Mg3Si4O10(O2) [Cc]
functional: a photodiode's simulation (drift-diffusion, with HSE06's gap and AMSET on r²SCAN's bands)
photodiode bandwidth: 0.05 GHz
bandwidth-efficiency product: 0.05 GHz
saturation current density: 4.9 A/cm²
quantum efficiency at 193 nm: 100 %